Calculated properties

Within PBEsol (partly with r2SCAN force constants) + T-matrix and Boltzmann transport, a zinc interstitial in cubic diamond (carbon) (q = -1, 1 unpaired spin, defect density 1e20 cm⁻³, without phonon-carrier scattering) (remark: the same calculation in r2SCAN missed its lab check on dopants that give free carriers; leaves out scattering by the defect's spin or reorientation; from a small supercell, whose images affect the defect strongly) is found to have a mean phonon-defect scattering rate at 4 THz (force-constant perturbation only) of 0.42 ns⁻¹, a mean phonon-defect scattering rate at 6 THz (force-constant perturbation only) of 2.7 ns⁻¹, a mean phonon-defect scattering rate at 8 THz (force-constant perturbation only) of 88 ns⁻¹, a mean phonon-defect scattering rate at 12 THz (force-constant perturbation only) of 94 ns⁻¹, a mean phonon-defect scattering rate at 16 THz (force-constant perturbation only) of 180 ns⁻¹ and a mean phonon-defect scattering rate at 24 THz (force-constant perturbation only) of 140 ns⁻¹.
Zn on Si's site in 4H-SiC (space group P63mc) (4H polytype, hexagonal (h) Si site, neutral, 2 unpaired electrons, 1e20 defects/cm³) was studied in r2SCAN + T-matrix and Boltzmann transport (remark: this method missed its lab check; leaves out scattering by the defect's spin or reorientation; rough, as its electronic state depends on the k-points), where its mean phonon-defect scattering rate at 2 THz (force-constant perturbation only) equals 0.35 ns⁻¹, its mean phonon-defect scattering rate at 3 THz (force-constant perturbation only) equals 1.8 ns⁻¹, its mean phonon-defect scattering rate at 4 THz (force-constant perturbation only) equals 6.0 ns⁻¹, its mean phonon-defect scattering rate at 6 THz (force-constant perturbation only) equals 48 ns⁻¹, its mean phonon-defect scattering rate at 8 THz (force-constant perturbation only) equals 160 ns⁻¹ and its mean phonon-defect scattering rate at 12 THz (force-constant perturbation only) equals 130 ns⁻¹.
Within PBEsol (partly with r2SCAN force constants) + T-matrix and Boltzmann transport, Pb on Mg's site in MgO (space group Fm-3m) (neutral, 1e20 defects/cm³) (remark: the same calculation in r2SCAN missed its lab check) is found to have a mean phonon-defect scattering rate at 2 THz (force-constant perturbation only) of 0.40 ns⁻¹, a mean phonon-defect scattering rate at 3 THz (force-constant perturbation only) of 2.3 ns⁻¹, a mean phonon-defect scattering rate at 4 THz (force-constant perturbation only) of 9.7 ns⁻¹, a mean phonon-defect scattering rate at 6 THz (force-constant perturbation only) of 140 ns⁻¹, a mean phonon-defect scattering rate at 8 THz (force-constant perturbation only) of 130 ns⁻¹ and a mean phonon-defect scattering rate at 12 THz (force-constant perturbation only) of 200 ns⁻¹.
Within PBEsol (partly with r2SCAN force constants) + T-matrix and Boltzmann transport, Mn on Al's site in alpha-Al2O3 (space group R-3c) (charge +1, 3 unpaired electrons, no free-carrier scattering, 1e20 defects/cm³) (remark: the same calculation in r2SCAN missed its lab check on dopants that give free carriers; the defect's scattering is probably a little low; leaves out scattering by the defect's spin or reorientation) is found to have a mean phonon-defect scattering rate at 2 THz (force-constant perturbation only) of 0.070 ns⁻¹, a mean phonon-defect scattering rate at 3 THz (force-constant perturbation only) of 0.41 ns⁻¹, a mean phonon-defect scattering rate at 4 THz (force-constant perturbation only) of 1.4 ns⁻¹, a mean phonon-defect scattering rate at 6 THz (force-constant perturbation only) of 9.4 ns⁻¹, a mean phonon-defect scattering rate at 8 THz (force-constant perturbation only) of 24 ns⁻¹ and a mean phonon-defect scattering rate at 12 THz (force-constant perturbation only) of 65 ns⁻¹.
Within PBEsol (partly with r2SCAN force constants) + T-matrix and Boltzmann transport, a platinum-for-gallium substitution in beta-gallium(III) oxide (space group C2/m, No. 12) (1×10²⁰ defects per cm³ on octahedral gallium sites, each of charge +1, ignoring scattering by free electrons and holes) (remark: the same calculation in r2SCAN missed its lab check on dopants that give free carriers; the defect's scattering is probably a little low; the longest shear waves are probably too slow) is found to have a mean phonon-defect scattering rate at 1 THz (force-constant perturbation only) of 0.16 ns⁻¹.
Within PBEsol (partly with r2SCAN force constants) + T-matrix and Boltzmann transport, Pt on Ge's site in diamond-cubic Ge (space group Fd-3m) (neutral, 1e20 defects/cm³) (remark: the same calculation in r2SCAN missed its lab check; rough, as its electronic state depends on the k-points; the host's gap nearly or wholly closes in this functional; rough, as an atom is too loosely held to be harmonic; the force constants are rough) is found to have a mean phonon-defect scattering rate at 0.5 THz (force-constant perturbation only) of 47 ns⁻¹, a mean phonon-defect scattering rate at 1 THz (force-constant perturbation only) of 45 ns⁻¹, a mean phonon-defect scattering rate at 1.5 THz (force-constant perturbation only) of 26 ns⁻¹, a mean phonon-defect scattering rate at 2 THz (force-constant perturbation only) of 57 ns⁻¹, a mean phonon-defect scattering rate at 3 THz (force-constant perturbation only) of 65 ns⁻¹ and a mean phonon-defect scattering rate at 4 THz (force-constant perturbation only) of 8.9 ns⁻¹.
A molybdenum-for-aluminum substitution in zinc-blende aluminum phosphide (1 × 10^20 defects per cm^3, each with charge +1 and 2 unpaired electrons, no phonon scattering by free carriers) was studied in HSE06 (partly with r2SCAN force constants) + T-matrix and Boltzmann transport (remark: the same calculation in r2SCAN missed its lab check on dopants that give free carriers; the defect's scattering is probably a little low; leaves out scattering by the defect's spin or reorientation), where its mean phonon-defect scattering rate at 1 THz (force-constant perturbation only) equals 0.050 ns⁻¹, its mean phonon-defect scattering rate at 1.5 THz (force-constant perturbation only) equals 0.27 ns⁻¹, its mean phonon-defect scattering rate at 2 THz (force-constant perturbation only) equals 0.96 ns⁻¹, its mean phonon-defect scattering rate at 3 THz (force-constant perturbation only) equals 6.6 ns⁻¹, its mean phonon-defect scattering rate at 4 THz (force-constant perturbation only) equals 33 ns⁻¹ and its mean phonon-defect scattering rate at 6 THz (force-constant perturbation only) equals 40 ns⁻¹.
A tellurium-for-arsenic substitution in zinc-blende indium arsenide (1×10²⁰ cm⁻³ of defects in the +1 charge state, neglecting phonon-carrier scattering) was studied in HSE06 (partly with r2SCAN force constants) + T-matrix and Boltzmann transport (remark: the same calculation in r2SCAN missed its lab check on dopants that give free carriers; the defect's scattering is probably a little low), where its mean phonon-defect scattering rate at 0.5 THz (force-constant perturbation only) equals 0.013 ns⁻¹, its mean phonon-defect scattering rate at 1 THz (force-constant perturbation only) equals 0.64 ns⁻¹, its mean phonon-defect scattering rate at 1.5 THz (force-constant perturbation only) equals 13 ns⁻¹ and its mean phonon-defect scattering rate at 2 THz (force-constant perturbation only) equals 10 ns⁻¹.